Compound; System; Functional; Remark; Bader effective charge of aluminum in the ground state [e]; Bader charge on Al in the core-hole state, including the charge of the hole [e]
amorphous Al2O3 with 7.2 F per nm²; "surface Al atom (bonded to F and 3 O; 1.6 Å below the adsorbate-free surface's top heavy atom) beside intact adsorbed AlMe2Cl, coverage 0.90 per nm²"; r²SCAN on r²SCAN+rVV10 geometries; "one small patch, and a learned potential made the glass; the surface is metastable, as it has a lower form; a bond of the surface opens"; 2.49; 2.96